Q: What does DFT-PBE give for MgCd2Zn2S5 (R3m) (at 2 GPa)?
A: The CBM effective mass is 0.18 m₀.

Task: estimate the DFT-PBEsol result for tin carbide (P6_3mc) (under biaxial strain of +1% in the (0001) plane).
Answer: CBM effective mass 0.08 m₀

Task: estimate the mBJ result for AlGa2PAs2 (Imm2) (under biaxial strain of +1% in the (001) plane).
Answer: CBM effective mass 0.13 m₀

Task: estimate the DFT-PBE result for cubic perovskite BiAlO3 (Pm-3m) (pressurized to 10 GPa).
Answer: CBM effective mass 0.19 m₀